Computed values

[PBEsol] (101) surface of α-cristobalite SiO2 with 4.9 Q³ silanols/nm², band of the Si-O stretch of OH bonded to Hf and Si (mixed with the bend of OH bonded to Si; motion of the slab's own bonds; one mode per cell) at the reacting site after the step O-HfCl3* + Me2NNH2 → O-HfCl2(NHNMe2)* + HCl (earlier: HfCl4 binds at O-H and loses Cl as HCl), 1.6 nm² cell (remark: such values missed their lab check in r2SCAN+rVV10; the product may have lower forms): harmonic vibrational wavenumber ν̃ = 823 cm-1
[r2SCAN+rVV10] β-Si3N4(0001) surface terminated with 6.0 NH2 and 6.0 NH per nm², gain peak (mostly the wag of CH2 bonded to two C) in the infrared difference spectrum (after less before, reacting groups only, field normal to the surface, 20 cm-1 line width) of the step N-H* + Si(nPr)(OMe)3 → N-Si(nPr)(OMe)2* + MeOH, 1.5 nm² cell (remark: such values missed their lab check in r2SCAN+rVV10; the product may have lower forms): harmonic vibrational wavenumber ν̃ = 1354 cm-1